First-principles data

crystal & symmetry & system & method & partial atomic volume of a single added F atom [Å³] & Δμ$_{tot}$ of the cell upon incorporation of a single F atom [μB] \\
\hline
ScSi$_{3}$ & Cmcm & fluorine at an interstitial site (F$_{\mathrm{i}}$) & r2SCAN meta-GGA & 15.3 & 0.00 \\